First-principles data

compound	symmetry	case	theory	electron affinity [eV]
magnesium mercury zinc oxide MgHg2Zn3O6	C2, No. 5	(100)-oriented surface, film thickness 10.1 Å	DFT (PBE)	5.09
indium phosphide (InP)	-	(110)-cut slab, ca. 8 Å thick, outermost phosphorus exchanged for nitrogen	PBE0@PBE	4.81
(010)-oriented Sb4 Se3 Te3 surface	C2/m, No. 12	film thickness 4.1 Å	DFT (PBE)	3.52
Sb2 Se2 Te1	R-3m, No. 166	two-dimensional structure, 1 layer thick	r²SCAN+D4	4.49